According to HSE06-D3(BJ)//r²SCAN+rVV10, the etch step (*O)2SiF2 + COF2(g) → (*O)SiF3 + *OCOF (COF2 breaking the Si-O back bond; once the site has reacted with 1 HF) on a-SiO$_2$ (4.1 OH/nm²) (Si center, neighbors before reaction F (1.57 Å), F (1.58 Å), O (1.59 Å) and O (1.61 Å), scission of the 1.61 Å bond, 1.45 nm² cell) (remark: r2SCAN+rVV10 missed its lab check on barriers; one patch of a glass that a learned potential made; one site of one small amorphous model; the surface is metastable, as it has a lower form) has an E(TS) − E(adsorbed reactants) of 2.10 eV, a ΔE$_{TS}$ vs. isolated reactants of 1.57 eV and a reverse barrier of 2.07 eV. According to rev-vdW-DF2//r²SCAN+rVV10, the etch step (*Si)GeF3 + *Si-F → *Si + *Si + GeF4(g) (GeF4 leaving, with a neighbour's F; once the site has reacted with 2 F2; Ge in place of the reacting Si atom) on mono-F-terminated Si(100)-(2×1) (one F bonded to each dimer atom) (1.18 nm² supercell) (remark: r2SCAN+rVV10 missed its lab check on barriers) has an activation energy of 2.24 eV, a reverse barrier height referenced to the adsorbed products of 0.46 eV and a max_(i<j) (E$_j$ − E$_i$) along the reaction path, including desorption of 2.24 eV.